First-principles data

Calculations on the reaction Co(iPr-amd)2 → Co(iPr-amd)* + iPr-amd* (Co(iPr-amd)2 = bis(N,N'-diisopropylacetamidinato)cobalt) on clean (0001) facet of Ru (1.57 nm² cell) with rev-vdW-DF2//r2SCAN+rVV10 (remark: r2SCAN+rVV10 missed its lab check on barriers; a higher saddle may lie on the way; crowded by its periodic images; the adsorbed molecule has a nearly broken bond) yield an activation barrier relative to the adsorbed state of 0.40 eV.
With transition-state theory on rev-vdW-DF2//r2SCAN+rVV10, we obtain for bis(ethylcyclopentadienyl)ruthenium adsorbed on a full inhibitor layer of pentanenitrile (bound by BuCN → C5H8N* + ½ H2; 2.8 per nm²) on bare (100) face of TiN (1.78 nm² cell) (remark: not checked against measurements; with estimated vibrations) an Arrhenius E_des for intact molecular desorption at 250 °C of 0.66 eV, a log10[k_des,mol (s⁻¹)] at 150 °C of 10.4, a log10[k_des,mol (s⁻¹)] at 250 °C of 11.9 and a log10[k_des,mol (s⁻¹)] at 350 °C of 12.9.
Calculations on Mo(CO)6 adsorbed on a full inhibitor layer of aniline (bound by aniline → C6H6N* + ½ H2; 2.7 per nm²) on clean (110) facet of W (1.48 nm² cell, gas at 10 Pa) with transition-state theory on optB88-vdW//r2SCAN+rVV10 (remark: not checked against measurements; with estimated vibrations) yield a log10(equilibrium coverage) of the molecularly adsorbed species at 250 °C, as a fraction of sites and with reactions neglected of -6.5.
With RPBE//r2SCAN+rVV10, we obtain for the reaction Ru(EtCp)(dmpd) → Ru(EtCp)* + dmpd* (Ru(EtCp)(dmpd) = (2,4-dimethylpentadienyl)(ethylcyclopentadienyl)ruthenium) on clean TiSi2(001) with the C54 structure (1.57 nm² cell) (remark: not checked against measurements; the slab has a lower form) a reaction energy with the products still adsorbed, referenced to the separated reactants of -0.87 eV.
With optB88-vdW//r2SCAN+rVV10, we obtain for the reaction Ru(EtCp)2 → C14H17Ru* + H* (by C-H scission; Ru(EtCp)2 = bis(ethylcyclopentadienyl)ruthenium) at a full inhibitor layer of p-toluidine (bound by toluidine → C7H8N* + ½ H2; 4.0 per nm²), less one molecule per cell, on clean (111) facet of Cu (1.48 nm² cell) (remark: not checked against measurements; the inhibitors move aside, over an unknown barrier) a reaction energy with the products still adsorbed, referenced to the separated reactants of -0.38 eV.
Calculations on the reaction [C4H9S]* + Al(iBu)3 → iBu* + [C4H9S]Al(iBu)2 (Al(iBu)3 = triisobutylaluminium) at a full inhibitor layer of butanethiol (bound by BuSH → C4H9S* + ½ H2; 5.9 per nm²) on clean (110) facet of Mo (1.54 nm² cell, gas at 10 Pa) with transition-state theory on r2SCAN+rVV10 (remark: not checked against measurements; an inhibitor lifts off the surface, over an unknown barrier; from a constrained structure, not a true saddle; the final products' energy is unknown; with estimated vibrations) yield a log10(r_net / s⁻¹) per site at 150 °C, competing reactions neglected of -72.6, a log10(r_net / s⁻¹) per site at 250 °C, competing reactions neglected of -59.4 and a log10(r_net / s⁻¹) per site at 350 °C, competing reactions neglected of -50.4.
With transition-state theory on HSE06-D3(BJ)//r2SCAN+rVV10, we obtain for the reaction Mo(MeCp)(CO)2(NO) → Mo(MeCp)(CO)(NO)* + CO (Mo(MeCp)(CO)2(NO) = dicarbonyl(methylcyclopentadienyl)(nitrosyl)molybdenum) at a full inhibitor layer of acetic acid (bound by AcOH + OH* → C2H3O2* + H2O; 3.4 per nm²) on amorphous SiO2 with 4.1 OH/nm² (1.45 nm² cell, gas at 10 Pa) (remark: not checked against measurements; an unconfirmed saddle; one patch of a glass that a learned potential made; the slab has a lower form; with estimated vibrations) a common logarithm of the forward reaction rate coefficient (per second, from the adsorbed state) at 250 °C of -7.2.
Calculations on the reaction [C4H9O3P]* + Hf(NMe2)4 → NMe2* + [C4H9O3P]Hf(NMe2)3* (Hf(NMe2)4 = tetrakis(dimethylamido)hafnium) at a full inhibitor layer of butylphosphonic acid (bound by BuPO3H2 → PC4H10O3* + H*; 2.8 per nm²), less one molecule per cell, on wurtzite-structure (B4) CoO(0001) with 5.7 bridging OH per nm², standing in for the native oxide of cobalt (1.40 nm² cell) with rev-vdW-DF2//r2SCAN+rVV10 (remark: not checked against measurements; in the adsorbed product the ligand only bridges to the surface; this method nearly closes the oxide's gap) yield a reaction energy with the products still adsorbed, referenced to the separated reactants of -0.38 eV.
With transition-state theory on HSE06-D3(BJ)//r2SCAN+rVV10, we obtain for RuO4 adsorbed on Ge(100)-(2×1), with one H on each dimer atom (1.28 nm² cell, gas at 10 Pa) (remark: not checked against measurements; an electron probably moves on adsorption; its electronic state is in doubt) a log10(equilibrium coverage) of the molecularly adsorbed species at 250 °C, as a fraction of sites and with reactions neglected of -6.7.
Calculations on the reaction Hf(MeCp)2Me(OMe) → Hf(MeCp)2(OMe)* + Me* (with one of the surface's OH pulled off it and onto the Hf in the product's settled form, so that the unit has no bond to the surface; Hf(MeCp)2Me(OMe) = methoxo(methyl)bis(methylcyclopentadienyl)hafnium) on amorphous InGaZnO4 with 6.9 OH/nm² (1.16 nm² cell) with optB88-vdW//r2SCAN+rVV10 (remark: r2SCAN+rVV10 missed its lab check on barriers; one patch of a glass that a learned potential made; the slab has a lower form) yield an activation barrier relative to the adsorbed state of 0.63 eV and a transition-state energy relative to the separated reactants of -1.11 eV.
With transition-state theory on HSE06-D3(BJ)//r2SCAN+rVV10, we obtain for tetrakis(dimethylamido)hafnium adsorbed on a full inhibitor layer of 1,2-ethanedithiol (bound by ethanedithiol + OH* → C2H5S2* + H2O; 3.3 per nm²) on amorphous HfO2 with 6.7 OH/nm² (1.19 nm² cell, gas at 10 Pa) (remark: not checked against measurements; one patch of a glass that a learned potential made; with estimated vibrations) a log10(equilibrium coverage) of the molecularly adsorbed species at 250 °C, as a fraction of sites and with reactions neglected of -8.2.
Calculations on H2 adsorbed on Cu2O(100) with 5.6 bridging OH per nm² (a model of copper's native oxide), carrying the product of O-H* + Ru(dmpd)2 → O-Ru(dmpd)* + Hdmpd (1.43 nm² cell, gas at 10 Pa) with transition-state theory on HSE06-D3(BJ)//r2SCAN+rVV10 (remark: not checked against measurements; a bond of the adsorbed molecule is much longer than in the gas; the precursor's own reaction is doubtful; the reference surface relaxed to a lower form) yield a log10(equilibrium coverage) of the molecularly adsorbed species at 250 °C, as a fraction of sites and with reactions neglected of -10.1.
Calculations on HfCl4 adsorbed on a full inhibitor layer of (dimethylamino)trimethylsilane (bound by SiMe3(NMe2) + H* → SiC3H9* + C2H7N; 2.3 per nm²), less one molecule per cell, on hydroxylated rutile SnO2(110) surface, terminal OH density 4.7 nm⁻² and bridging OH density 4.7 nm⁻² (1.29 nm² cell) with rev-vdW-DF2//r2SCAN+rVV10 (remark: not checked against measurements; sensitive to the slab's thickness) yield a molecular adsorption energy (negative if bound) of -1.37 eV.
With optB88-vdW//r2SCAN+rVV10, we obtain for the reaction MoO2Cl2 → MoOCl2* + O* at a full inhibitor layer of (dimethylamino)trimethylsilane (bound by SiMe3(NMe2) → SiC5H14N* + ½ H2; 0.9 per nm²) on bare (010) surface plane of NiSi (Pnma indexing, shortest cell edge along b) (1.13 nm² cell) (remark: not checked against measurements; the slab has a lower form) a reaction energy with the products still adsorbed, referenced to the separated reactants of -2.76 eV.
With HSE06-D3(BJ)//r2SCAN+rVV10, we obtain for the reaction Mo(PhEt)(PhEt·H)* + H2 → Mo(PhEt·H)(H2)* + PhEt on amorphous Al2O3 with 7.2 OH per nm², carrying the product of O-H* + Mo(PhEt)2 → O-Mo(PhEt)(PhEt·H)* (2.22 nm² cell) (remark: not checked against measurements; a lower path may exist; one patch of a glass that a learned potential made; the slab has a lower form) an activation barrier relative to the adsorbed state of 1.18 eV and a transition-state energy relative to the separated reactants of 1.10 eV.
Calculations on the reaction O-H* + MoCl5 → O-MoCl4* + HCl at a full inhibitor layer of acetic acid (bound by AcOH + OH* → C2H3O2* + H2O; 3.4 per nm²) on amorphous WO3 with 4.1 OH per nm² (a model of tungsten's native oxide) (1.46 nm² cell, gas at 10 Pa) with transition-state theory on rev-vdW-DF2//r2SCAN+rVV10 (remark: not checked against measurements; a product has no bond to the surface, and might desorb; a surface atom is drawn up, over an unknown barrier; an unconfirmed saddle; may be too low, as electrons probably enter the slab's coarsely sampled conduction band; one patch of a glass that a learned potential made; with estimated vibrations) yield a log10(r_net / s⁻¹) per site at 250 °C, competing reactions neglected of -9.0, a log10(r_net / s⁻¹) per site at 400 °C, competing reactions neglected of -7.1 and a log10(r_net / s⁻¹) per site at 550 °C, competing reactions neglected of -5.8.
With rev-vdW-DF2//r2SCAN+rVV10, we obtain for the reaction O-[C3H9Si]* + HfCl4 → O-HfCl3* + [C3H9Si]Cl at a full inhibitor layer of (dimethylamino)trimethylsilane (bound by SiMe3(NMe2) + H* → SiC3H9* + C2H7N; 2.8 per nm²) on hydroxylated wurtzite ZnO(0001) (5.6 bridging OH/nm²) (1.44 nm² cell) (remark: not checked against measurements; the polar slab has an unscreened field) a reaction energy to the fully separated products, referenced to the separated reactants of -1.40 eV.
With transition-state theory on ωB97M-V//r2SCAN+rVV10, we obtain for tetrakis(dimethylamido)zirconium adsorbed on a full inhibitor layer of butanethiol (bound by BuSH + OH* → C4H9S* + H2O; 3.0 per nm²) on hydroxylated (-111) surface of monoclinic ZrO2, with 4.5 bridging OH groups per nm² (1.33 nm² cell, gas at 10 Pa) (remark: not checked against measurements; with estimated vibrations) a log10(equilibrium coverage) of the molecularly adsorbed species at 250 °C, as a fraction of sites and with reactions neglected of -10.1.
Calculations on the reaction Ge-H* + HfCp(NMe2)3 → Ge-Hf(C5H5)(NMe2)2* + HNMe2 (HfCp(NMe2)3 = (cyclopentadienyl)tris(dimethylamido)hafnium) on Si0.5Ge0.5(100)-(2×1), with one H on each dimer atom (1.22 nm² cell, gas at 10 Pa) with transition-state theory on rev-vdW-DF2//r2SCAN+rVV10 (remark: this method missed its lab check on sticking probabilities; one random arrangement of the alloy) yield a log10(r_net / s⁻¹) per site at 150 °C, competing reactions neglected of 1.1, a log10(r_net / s⁻¹) per site at 250 °C, competing reactions neglected of 0.4, a log10(r_net / s⁻¹) per site at 350 °C, competing reactions neglected of 0.0 and a log10(r_net / s⁻¹) per site at 450 °C, competing reactions neglected of -0.3.
Calculations on the reaction MoCl5 → MoCl5* (in which the surface's Si-Si bond parts) on silicon (100)-(2×1) surface in which every dimer carries one NH2 group and one hydrogen atom (NH2 always on the same side of the row) (1.18 nm² cell) with r2SCAN+rVV10 yield a Cl–Si separation at the saddle point for the bond that forms of 2.31 Å, a Si-Si separation in the transition state, bond broken in the reaction of 2.94 Å and a lower bound on the imaginary frequency of the transition state of 133 cm-1.
With r2SCAN+rVV10, we obtain for dicarbonyl(cyclopentadienyl)(ethyl)ruthenium adsorbed on disordered RuO2 layer on Ru(0001), with 3.8 OH per nm² (a model of ruthenium's native oxide) (1.57 nm² cell) (remark: not checked against measurements; one patch of a glass that a learned potential made) a molecular adsorption energy (negative if bound) of -1.13 eV.
With r2SCAN+rVV10, we obtain for tricarbonyl(trimethylenemethane)ruthenium adsorbed on a full inhibitor layer of butanethiol (bound by BuSH + OH* → C4H9S* + H2O; 4.1 per nm²) on model native oxide of Mo: a-MoO3, 4.1 OH nm⁻² (1.46 nm² cell) (remark: one patch of a glass that a learned potential made) a minimum interatomic distance between H of the adsorbed molecule and O of the substrate surface of 2.52 Å, a z(Ru, precursor) − z(top heavy atom, undisturbed layer) of -0.2 Å and a net Bader charge of the adsorbed molecule of -0.01 e.
With transition-state theory on r2SCAN+rVV10, we obtain for the reaction O-H* + MoCl5 → O-MoCl4* + HCl at a full inhibitor layer of ethanol (bound by EtOH + OH* → C2H5O* + H2O; 4.7 per nm²), less one molecule per cell, on amorphous Ta2O5 with 4.7 OH per nm² (1.27 nm² cell, gas at 10 Pa) (remark: not checked against measurements; a surface atom is drawn up, over an unknown barrier; from a constrained structure, not a true saddle; one patch of a glass that a learned potential made; the inhibitors move aside, over an unknown barrier; the slab has a lower form; the top may be a constrained point on the way into the layer; with estimated vibrations) an Arrhenius activation energy for reaction from the adsorbed state (400 °C) of 1.07 eV, a log10 of the rate constant of the reverse reaction in s⁻¹ at 400 °C of 5.0 and a log10 of the reactive sticking probability at 400 °C of -2.9.
Calculations on the reaction [C4H7O]* + Hf(NMe2)4 → NMe2* + [C4H7O]Hf(NMe2)3* (Hf(NMe2)4 = tetrakis(dimethylamido)hafnium) at a full inhibitor layer of butanal (bound by butanal → C4H7O* + ½ H2; 6.1 per nm²) on clean (0001) facet of Co (1.47 nm² cell, gas at 10 Pa) with transition-state theory on optB88-vdW//r2SCAN+rVV10 (remark: not checked against measurements; from a constrained structure, not a true saddle; the final products' energy is unknown; with estimated vibrations) yield a log10(r_net / s⁻¹) per site at 150 °C, competing reactions neglected of -81.7, a log10(r_net / s⁻¹) per site at 250 °C, competing reactions neglected of -67.1 and a log10(r_net / s⁻¹) per site at 350 °C, competing reactions neglected of -57.2.